First-principles data

[rev-vdW-DF2] monoclinic ZrSeTe [C2/m, no. 12]: volume = 27.7 A^3/atom
[DFT (PBEsol)] monoclinic PdGd4O7 [C2/m, no. 12]: max. atomic spin moment ms = 6.776 Bohr magnetons
[MACE-MPA-0 (machine-learned potential)] Sc2FeGa4Sn2 [I4/mmm], -0.75% biaxial strain in the (001) plane: strain energy per atom = 0.874 meV/atom, ⟨σ∥⟩ (tension positive) = -0.991 GPa
[DFT (PBEsol)] trigonal BiNa2RbHg3As [P3m1, no. 156]: DOS near EF (about ±0.2 eV) = 0.337 states/eV per atom